Computed values

non-crystalline SiO$_{2}$ with 4.1 surface OH groups per square nanometer, HfCl4 adsorbed on a full inhibitor layer of tris(dimethylamino)(methyl)silane (bound by SiMe(NMe2)3 + H* → SiC5H15N2* + C2H7N; 1.4 per nm²), 1.45 nm² cell
functional: ωB97M-V//r²SCAN+rVV10
remark: not checked against measurements; one patch of a glass that a learned potential made; the slab has a lower form
ΔE$_{ads}$ for the molecularly adsorbed state (negative = stable): -0.95 eV